t-HfO2 / PBE (remark: doubtful: it includes the strain energy of another functional's geometry) / relative energy vs. the Pca21 polymorph 26.03 meV per atom